Calculated properties

With r2SCAN+SOC, we obtain for intermetallic TaV2Ru (F-43m) a density of states within about 0.4 eV of the Fermi energy of 0.755 states/eV per atom.